We ran DFT (r2SCAN) on neutral Pt_Ga in GaMg₄Pt₂Si (P6̄m2) (32-atom supercell) (remark: doubtful) and found that its D(E) averaged from about 0.4 eV below to about 0.4 eV above EF is 0.265 states/eV per atom. When the (010) BrCsHgI₂ surface (P2₁/m) (slab thickness = 16.8 Å) is calculated with DFT (r2SCAN), the IP is 6.26 eV. When CuNb₂ (I4/mcm) is calculated with PET-MAD-S 1.6 (machine-learned potential), the ΔHf is 0.08 eV atom⁻¹. When a (101) film of Ti2Pd (about 12 Å thick) is calculated with optPBE-vdW, the work function is 3.49 eV.